With GGA-PBEsol, we obtain for BaSnS3 [C2/m] a volume of 25 Å³ per atom.
With HSE, we obtain for BiFeB2O6 [R-3] (remark: not the ground state) a lowest optical phonon at the zone centre (negative if imaginary) of 113.8 cm⁻¹.
With GGA-PBEsol, we obtain for Ti6O [P-31m] (+2% biaxial strain in the (11-20) plane) (remark: without LO-TO splitting) a highest zone-center phonon frequency of 517 cm⁻¹.
With GFN1-xTB (tight binding), we obtain for zinc-blende GaN [F-43m] (-2.4% biaxial strain in the (001) plane, other dimensions held) an energy relative to the unstrained cell of 10.80 meV/atom and a mean in-plane stress, positive in tension of -5.889 GPa.